In-Ga-Zn oxide (amorphous, 5:1:6 metal atomic ratio), O atom (bonded to 3 In; to 4 In without the defect; 2.69 Å from the defect) at an O vacancy (charge 0; the missing O was bonded to 1 In, 1 Ga and 1 Zn; nearest metals Ga at 1.5 Å, Zn at 1.7 Å, In at 2.4 Å, Zn at 3.2 Å and In at 3.7 Å) | LAK on r²SCAN geometries (remark: such values missed their lab check; a learned potential made the glass) | nuclear quadrupole coupling constant C_Q of ¹⁷O 4.74 MHz